First-principles data

pristine TiN(100) after an uptake of 5.6 H atoms nm⁻², recoil ejection of TiH from the surface, Ti at z$_{top}$ − 2.37 Å (z$_{top}$ = highest atom), TiH kicked as one unit along the outward normal with its shared ligands, bonded to the surface via 4 Ti-N and 3 H-Ti, A = 0.71 nm², T = 0 K, 9.044 eV recoil, single trajectory by r2SCAN molecular dynamics => restoring force on TiH at 8.8 fs 2.84 eV/Å, restoring force on TiH at 19.3 fs 2.02 eV/Å, restoring force on TiH at 29.8 fs 4.13 eV/Å, restoring force on TiH at 41.78 fs 2.48 eV/Å, restoring force on TiH at 57.89 fs 2.72 eV/Å, restoring force on TiH at 77.25 fs 1.14 eV/Å